trigonal W₂C (P-31m), Ti solute, rich limits set by the pure elements or spontaneous vacancies, ignoring other compounds / RPBE on r2SCAN geometries (remark: not checked against measurements) / equilibrium activation energy for diffusion by the interstitial mechanism, relative to its most stable site (W-rich limit) 7.37 eV / equilibrium activation energy for diffusion by the interstitial mechanism, relative to its most stable site (C-rich limit) 7.42 eV
cubic Ta (Im-3m), Co solute / optB86b-vdW on r2SCAN geometries (remark: the same calculation in r2SCAN missed its lab check) / Q_int (equilibrium, from the most stable site) 2.53 eV
Ta2C (P-3m1), dissolved Co, rich limits set by the pure elements or spontaneous vacancies, ignoring other compounds / PBEsol on r2SCAN geometries (remark: not checked against measurements) / equilibrium activation energy for diffusion by the interstitial mechanism, relative to its most stable site (Ta-rich limit) 3.74 eV / equilibrium activation energy for diffusion by the interstitial mechanism, relative to its most stable site (C-rich limit) 4.74 eV
orthorhombic NiSi (Pnma), W solute, rich limits set by the pure elements or spontaneous vacancies, ignoring other compounds / r2SCAN (remark: not checked against measurements) / equilibrium activation energy for diffusion by the interstitial mechanism, relative to its most stable site (Ni-rich limit) 3.72 eV / equilibrium activation energy for diffusion by the interstitial mechanism, relative to its most stable site (Si-rich limit) 4.67 eV